Calculated properties

Calculations on Sc2InO (space group R-3m) with r²SCAN yield a lattice constant a of 3.284 Å, a lattice constant c of 21.66 Å, a density of 5.437 g/cm³, a mean distance to the nearest neighbour of 2.448 Å, a shortest distance from Sc to its first shell of neighbours of 2.241 Å and a longest distance from Sc to its first shell of neighbours of 2.241 Å.